DFT results

B5 Ba10 Cu1 N12 in P42/m by DFT-r2SCAN -> ΔHf -1.06 eV/atom
Ge4 Si1 Sn12 in Fd-3m by DFT-r2SCAN -> ΔHf 0.08 eV/atom
Ge2 La1 Te1 Y2 in Pmmn by DFT-r2SCAN -> ΔHf -1.18 eV/atom
Au1 C8 Hf10 S3 in C2/m by DFT-r2SCAN -> ΔHf -1.16 eV/atom
KSrRh4As4 in Cmmm by DFT-r2SCAN -> ΔHf -0.79 eV/atom
Li1 O8 Sb3 in P21/c by DFT-HSE06 -> ΔHf -1.50 eV/atom
Ag1 Al12 O18 in P2/m by DFT-r2SCAN -> ΔHf -3.08 eV/atom
P4 Pt1 Se8 Zr8 in R-3m by DFT-r2SCAN -> ΔHf -1.45 eV/atom
Co1 Sc2 Zr1 in Pnma by DFT-r2SCAN -> ΔHf -0.12 eV/atom
Li47 N1 O23 Tc1 in Pm by DFT-r2SCAN -> ΔHf -1.77 eV/atom
B2SO6 in I4/m by r²SCAN+rVV10 -> ΔHf -1.95 eV/atom
Au6 Mo7 Nb4 Si20 in I4/mmm by DFT-r2SCAN -> ΔHf -0.37 eV/atom
Rb3La2AuS4 in P21/m by DFT-r2SCAN -> ΔHf -1.79 eV/atom
Ac2 Se2 Te1 in I-42d by DFT-r2SCAN -> ΔHf -2.21 eV/atom
Hf2TaC2Te in P-3m1 by DFT-r2SCAN -> ΔHf -0.78 eV/atom
Ca3 Cu1 Li8 N12 P3 Sr3 in P21 by DFT-HSE06 -> ΔHf -0.85 eV/atom